ScLa2K3S6 (space group C2/m, no. 12) by r2SCAN+rVV10 => a-axis hole mass mh,a 1.0 m_e, hole effective mass along b 1.0 m_e, effective hole mass along the ab-plane normal 4.2 m_e
C11H14O3S2 (space group P21, no. 4) by r2SCAN+rVV10 => a-axis hole mass mh,a 2.0 m_e, hole effective mass along b 4.7 m_e
C18H14BrN (space group P1, no. 1) by r2SCAN+rVV10 => mh* (4° from b) 5.3 m_e, effective hole mass 6° away from the [101] direction 8.0 m_e, hole effective mass at 28° from the a* axis 31 m_e
SrPtWO6 (space group P312) by DFT (r2SCAN) => ab-plane hole mass 1.6 m_e, c-axis hole effective mass 2.9 m_e
K2OsCOBr5 (space group Pnma) by r2SCAN+rVV10 => c-axis hole effective mass 1.4 m_e, a-axis hole mass mh,a 6.8 m_e, hole effective mass along b 18 m_e
Sn2Ir2TiHfLi2 (space group P-4m2, no. 115) by DFT (r2SCAN) => ab-plane hole mass 0.63 m_e, c-axis hole effective mass 1.3 m_e
PuNiCdO6 (space group C2/c, no. 15) by r2SCAN+U => a-axis hole mass mh,a 3.0 m_e, hole effective mass along b 12 m_e, effective hole mass along the ab-plane normal 21 m_e
VO12S3 (space group P-1, no. 2) by r2SCAN+rVV10 => effective hole mass 3° away from the [1−10] direction 2.3 m_e, m* of holes at 27° from the a-axis 25 m_e
BaCaMoF7 (space group P21/c) by r2SCAN+U => hole effective mass mh* at 5° from the (001) normal 43 m_e
TaKOBr4 (space group C2, no. 5) by r2SCAN+rVV10 => hole effective mass along b 0.89 m_e, hole effective mass mh* at 9° from the (001) normal 3.5 m_e, m* of holes at 9° from the a-axis 7.5 m_e
CuBiSrSe3 (space group P21/m, no. 11) by r2SCAN+rVV10 => hole effective mass along b 0.43 m_e
Rh2S3 (dirhodium trisulfide) (space group Pbcn, no. 60) by DFT (r2SCAN) => c-axis hole effective mass 0.45 m_e, hole effective mass along b 0.93 m_e, a-axis hole mass mh,a 1.8 m_e
MnSrF6 (space group P-31c, no. 163) by r2SCAN+U => ab-plane hole mass 13 m_e, c-axis hole effective mass 19 m_e
Ba5B4O10F2 (space group C2/c) by DFT (r2SCAN) => c-axis hole effective mass 3.2 m_e, hole effective mass along b 8.9 m_e
LaSbTe (space group Pnma, no. 62) by r2SCAN+rVV10 => hole effective mass along b 0.26 m_e, a-axis hole mass mh,a 0.33 m_e, c-axis hole effective mass 1.1 m_e
Al3NiAc4O12 (space group I4/mmm, no. 139) by r2SCAN+U => ab-plane hole mass 5.3 m_e, c-axis hole effective mass 1.2 m_e
EuRbCs2Cl6 (space group R-3m, no. 166) by r2SCAN+rVV10 => ab-plane hole mass 3.3 m_e, c-axis hole effective mass 16 m_e
AlGaAg2Se4 (space group I-4, no. 82) by r2SCAN+rVV10 => ab-plane hole mass 1.1 m_e, c-axis hole effective mass 0.52 m_e
MnGdTlS3 (space group Cmcm, no. 63) by r2SCAN+rVV10 => hole effective mass along b 1.3 m_e, a-axis hole mass mh,a 1.5 m_e, c-axis hole effective mass 2.0 m_e
YMoB4 (space group Pbam) by DFT (r2SCAN) => c-axis hole effective mass 0.23 m_e, a-axis hole mass mh,a 0.68 m_e, hole effective mass along b 2.2 m_e
CaSrBa2O4 (space group P2/m, no. 10) by DFT (r2SCAN) => hole effective mass along b 1.7 m_e, effective hole mass 14° away from the [101] direction 1.7 m_e, effective hole mass 15° away from the [10−1] direction 2.3 m_e
PuBiTl2Se4 (space group P2/m, no. 10) by r2SCAN+rVV10 => effective hole mass 12° away from the [10−1] direction 14 m_e, hole effective mass along b 46 m_e
RuKCs2O4 (space group I-4, no. 82) by DFT (r2SCAN) => ab-plane hole mass 12 m_e, c-axis hole effective mass 27 m_e
HgPbNa2Br6 (space group R3, no. 146) by r2SCAN+rVV10 => ab-plane hole mass 1.8 m_e, c-axis hole effective mass 1.3 m_e